{"compound": "ZrMoTe8 (zirconium molybdenum telluride)", "space_group": "P422, tetragonal", "method": "DFT (PBE)", "remark": "doubtful: it includes the strain energy of another functional's geometry", "formation energy [eV per atom]": -0.31}
{"compound": "PtPdSe4 (platinum palladium selenide)", "space_group": "P21/c, monoclinic", "method": "HSE03", "calculated smallest direct gap [eV]": 1.123}